DFT results

Formula & Symmetry & Method & Result \\
\hline
In$_2$BaSb$_4$ & Pnma & HSE06 with spin-orbit coupling where it matters, at 300 K & m*$_{DOS}$,h (HSE06) 0.29 m_e \\
PbCdCa & P-62m & DFT-r2SCAN & enthalpy of formation -0.51 eV/atom \\